Computed values

| Crystal | Space group | Functional | μ_orb of the most magnetic atom (r2SCAN) [Bohr magnetons] |
|---|---|---|---|
| CoCr₃Te₆ | P3̄1m | r²SCAN with spin-orbit coupling in second variation | 0.002 |